Simulation summary

## TiN(111)–orthorhombic Hf0.5Zr0.5O2–TiN(111) sandwich structure with its oxygen content raised by 5.6 atoms/nm², O atom (bonded to 2 Ti at 2.02 to 2.19 Å and 2 Zr at 2.14 to 2.23 Å; 1.6 Å into the orthorhombic Hf0.5Zr0.5O2 from the electrode's outer plane that the polarization points away from) in a stack
r²SCAN ΔSCF results
remark: atoms' shifts narrowly missed their lab check; one small model of the interface; the oxide has a head-to-head domain wall; the shift's zero is unsure by a few tenths of an eV
O 1s BE shift (vs. mean line in orthorhombic Hf0.5Zr0.5O2, 3–5.5 Å from the metal): -1.15 eV

## Ti at the coincidence interface of Cu(111) with bcc Ta(110), substituting for Cu 3.2 Å from the interface plane, one solute atom per 0.78 nm², matched at 14:10 surface cells, rotated by 10.2°, Ta strained by 3.1% and -2.7%
DFT (r2SCAN) results
remark: not checked against measurements; an idealized interface, with no sites tried inside the Ta
energy change on moving the solute from a substitutional site in bulk Cu to the segregation site: -0.24 eV

## amorphous SiO2 with 4.1 OH per nm², etch step (*O)3Si(OH) + H3PO4(g) → (*O)2Si(OH)(OPO(OH)2) + *OH (H3PO4 breaking the Si-O back bond), at the Si that starts bonded to O at 1.59, O at 1.62, O at 1.64 and O at 1.65 Å, whose 1.65 Å bond breaks, 1.45 nm² cell
r²SCAN+rVV10 results
remark: one patch of a glass that a learned potential made; one site of one small amorphous model; the surface is metastable, as it has a lower form; charges from the smooth valence density
sum of the Bader charges of the atoms from the gas phase at the TS: -0.10 e
overall Bader (AIM) charge on the atoms of gas-phase origin with the products adsorbed on the surface: -0.09 e

## hydroxylated monoclinic HfO2(001) surface (7.6 bridging OH/nm²), surface Hf atom (bonded to 6 O, and to Cl of the adsorbate; 1.1 Å below the adsorbate-free surface's top heavy atom) beside the adsorbed product of the step O-H* + HfCl4 → O-HfCl3* + HCl, coverage 0.95 × 10¹⁴ cm⁻²
r²SCAN ΔSCF on r²SCAN+rVV10 geometries results
remark: its lab check passed, but had no case like this; its calibration, in a metal, may not carry over; the product may have lower forms; less sure for a transition metal in a compound
hafnium 4f7/2 ionisation energy referred to the adsorbate-free surface's vacuum level after calibration against a single measured line: 21.36 eV

## S impurity at the Σ5 (310)[001] symmetric tilt grain boundary in face-centered cubic Cu, lowest-energy interstitial site, one solute atom per 0.81 nm²
DFT (r2SCAN) results
remark: this method missed its lab check
energy change on moving the solute from a substitutional site in bulk Cu to the segregation site: -0.65 eV

## complex of one oxygen vacancy and 2 fluorine atoms near the a-Al2O3/a-InGaZnO4 interface, z = 6.4 Å into amorphous InGaZnO4, with z = 0 at interface 1
DFT (r2SCAN) results
remark: one site in one model; the defect moves or rebonds away from this site; a lower structure may be missing; not checked against measurements
ΔE of the passivation reaction with F2 molecules as reference, E_F = midgap of a-InGaZnO4 (ΔE < 0 exothermic): -4.80 eV
passivation energy, 2 HF in and H2 out, exothermic < 0, Fermi level at amorphous InGaZnO4 mid-gap: 0.83 eV

## clean (110) facet of W, reaction [CHO2]* + Hf(NMe2)4 → NMe2* + [CHO2]Hf(NMe2)3* (Hf(NMe2)4 = tetrakis(dimethylamido)hafnium) at a full inhibitor layer of HCOOH (bound by HCOOH → CHO2* + ½ H2; 7.4 per nm²), less one molecule per cell,, in-plane cell area 1.48 nm²
r²SCAN+rVV10 results
remark: an unconfirmed saddle
transition-state Bader charge of the reacting W atom: 0.15 e
transition-state Bader charge of the reacting O atom: -1.29 e
transition-state Bader charge of the reacting Hf atom: 2.48 e
transition-state Bader charge of the reacting N atom: -1.15 e

## layer of CN adsorbed on the molybdenum/silicon-terminated (110) face of tetragonal-phase MoSi2, slab cell with a surface area of 1.25 nm²
rev-vdW-DF2 results
remark: not checked against measurements; at best metastable in rev-vdW-DF2; a forced packing, past saturation
average formation energy ΔE_form per adsorbed species at 16.8 adsorbates/nm², with gaseous CH4, NH3 and H2 as references: 4.32 eV